Computed values

With r2SCAN, we obtain for indium monophosphide [F-43m, #216] ((111)[-1-12] shear loading, all other σ$_{ij}$ = 0) (remark: past the first instability in r2SCAN) a distance between the In-P neighbours that the load stretches most (at 31.5% shear strain) of 2.696 Å, a distance between the In-P neighbours that the load stretches most (at 35% shear strain) of 2.736 Å, a distance between the In-P neighbours that the load stretches most (at 36.8% shear strain) of 2.760 Å and a distance between the In-P neighbours that the load stretches most (at 38.5% shear strain) of 2.785 Å.